DFT results

PBEsol gives the (100) surface of rutile CrO2 (P42/mnm) (6.6 Å film) a mean distance to the nearest neighbour of 1.822 Å, a distance between the film's outermost nuclei of 6.159 Å and a shortest distance between two atoms of 1.782 Å.